First-principles data

1. Th₅GeS₄ (space group Immm): HSE06 calculated bandgap energy 0.0 eV